Computed values

Q: What does DFT-r2SCAN give for Pd₄InSb₁₂ (palladium indium antimonide) (Im3̄)?
A: The energy of formation is -0.2 eV/atom.

Task: estimate the r2SCAN+U+rVV10 result for cobalt(II) oxide (P4₂/mnm).
Answer: energy of formation -1.1 eV/atom
As measured, CoO (Fm-3m) has a formation enthalpy of -237.9 kJ/mol.

Task: estimate the r2SCAN+rVV10 result for CsSnAs (cesium tin arsenide) (P4̄3m).
Answer: energy of formation -0.4 eV/atom

Task: estimate the r2SCAN+U result for Li₂Mn₂O₅ (lithium manganese oxide) (P1̄).
Answer: energy of formation -2.0 eV/atom

Q: What does DFT-HSE06 give for CdGe2O5 (P-1)?
A: The energy of formation is -1.6 eV/atom.

Task: estimate the DFT-r2SCAN result for the Ca-Ag-Bi compound CaAgBi (P6₃mc).
Answer: energy of formation -0.7 eV/atom

Task: estimate the DFT-PBE result for Hf₃W₂Co₃B (hafnium tungsten cobalt boride) (P6₃/mcm).
Answer: energy of formation -0.2 eV/atom

Task: estimate the DFT-r2SCAN result for BaMn₂ThO₆ (barium manganese thorium oxide) (P4/mmm).
Answer: energy of formation -2.9 eV/atom

Task: estimate the DFT-r2SCAN result for TlTaB2O6 (Ama2).
Answer: energy of formation -2.5 eV/atom

Task: estimate the DFT-r2SCAN result for Na₆(SO₄)₂ClF (Fm3̄m).
Answer: energy of formation -2.1 eV/atom

Task: estimate the r2SCAN+U result for KV4O5 (P1).
Answer: energy of formation -2.1 eV/atom

Q: What does r2SCANh give for LuHfSbO₆ (P2)?
A: The energy of formation is -3.0 eV/atom.

Task: estimate the DFT-r2SCAN result for LaOsO4 (Cmc21).
Answer: energy of formation -2.3 eV/atom

Task: estimate the DFT-r2SCAN result for Li₂MnOSe (Pmma).
Answer: energy of formation -1.6 eV/atom

Task: estimate the r2SCAN+U result for Co₄U₂O₉ (cobalt uranium oxide) (P3c1).
Answer: energy of formation -2.3 eV/atom

Q: What does DFT-r2SCAN give for Sr₂ZnS₃ (strontium zinc sulfide) (Pnma)?
A: The energy of formation is -1.9 eV/atom.